Simulation summary

orthorhombic CaTiO3 (space group Pnma)
functional: r2SCAN
electron effective mass mn* (density of states): 1.7 m₀
CB effective density of states at 300 K: 5.5e+19 per cm³
energy separation to the next conduction band: 0.00 eV
valence-band hole effective mass: 3.3 m₀
hole DOS mass mdh: 7.7 m₀
effective valence band density of states (300 K): 5.3e+20 per cm³

SnZr2Mg (space group I4/mmm, #139)
functional: r2SCAN
bare conduction-electron plasma energy Ep: 4.00 eV
minimum unscreened plasma energy over polarizations: 2.42 eV
position of the lowest plasmon resonance: 15.69 eV
αs (opaque sample): 47 %
visible light transmission (VLT) through a 10 nm film: 26 %
width of the photon-energy range with hyperbolic dispersion: 0.00 eV

Zn3Hf3C (space group Fd-3m, #227)
functional: r2SCAN
bulk modulus: 145 GPa

Ni2MgTeO6 (space group P2_1/c, #14)
functional: r2SCAN+U
Ni spin moment magnitude (with SOC): 1.68 μB